Computed values

- SiO2 on the polar faces of 4H-SiC, interstitial C (charge -1; spin moment 1 μB; 3.1 Å into the 4H-SiC from the interface at the Si face (0001) of 4H-SiC; nearest its centre are C at 0.0 Å, C at 1.4 Å and Si at 1.8 Å) in a stack: PBEsol on HSE06 geometries (remark: atoms' shifts narrowly missed their lab check; one small model of the interface) mean initial-state C 1s core-level shift (CLS) in binding energy due to the defect for 2 atoms at 3.1 Å from its centre -0.21 eV, defect-induced initial-state C 1s CLS of a single atom at 3.3 Å from the centre of the defect -0.42 eV